Simulation summary

formula, symmetry, system, theory, remark, result
MgY2HfO6, R3, "neutral Mg-on-Hf antisite defect (Mg_Hf), periodic cell with 40 atoms", r2SCAN, -, average outward breathing displacement of the defect's nearest neighbours -0.002 Å; displacement d_max of the most displaced host atom 0.149 Å
SrAuSbSe3, P21/m, -, PBEsol, without LO-TO splitting, top zone-centre optical mode 196 cm⁻¹
MgP2, Cmce, "Sb dopant on a P site (Sb_P) (3-fold site), site fraction 1/48", PBEsol+D3(BJ), doubtful: it includes the strain energy of another functional's geometry, substitutional energy 1.03 eV
GeNO2, Pm, "neutral Ge-site vacancy (V_Ge) (site 1 of 2), periodic cell with 32 atoms", HSE06+D3(BJ), doubtful, calculated largest eigenvalue gap in the neighborhood of the Fermi level 2.293 eV
Y2PbTe4, C2/m, -, BEEF-vdW, -, conduction-band effective mass 0.29 m0
NbV3Se8, Imm2, -, HSE06+D3(BJ), -, total magnetic moment per atom 0.33 Bohr magnetons per atom
InGa4P5, I-4m2, -, OFR2, doubtful: it includes the strain energy of another functional's geometry, E_f -0.42 eV per atom
YPt2Al, R-3m, "neutral Al-on-Pt antisite defect (Al_Pt), periodic cell with 32 atoms", TASK, -, density of states N(E) averaged over approximately E_F ± 0.4 eV 0.413 states/eV per atom
HfZrSnS6, -, "Bi dopant on a Sn site (Bi_Sn) in a sheet, site fraction 1/4", HSE06, -, work function 7.03 eV
WFe5Al4, P4/mmm, -, r2SCAN, -, density of states N(E) averaged over approximately E_F ± 0.2 eV 0.819 states/eV per atom; spin polarization near the Fermi level -23.42 %; maximum site-projected spin moment 2.325 Bohr magnetons
Ga3AlN3P, Pm, "neutral N interstitial (N_i), periodic cell with 32 atoms", r2SCAN+rVV10, -, cell spin magnetic moment 0.926 Bohr magnetons; maximum site-projected spin moment 0.148 Bohr magnetons
Pb4Cd2SnTe7, Cm, "Ag dopant on a Pb site (Ag_Pb) (site 2 of 4), site fraction 1/12", PBEsol, -, length of lattice vector a 7.640 Å; unit-cell edge length b 4.423 Å; unit cell dimension c 25.46 Å; average distance from the impurity site to the 6 nearest atoms 3.028 Å; relative change in volume per atom -1.874 %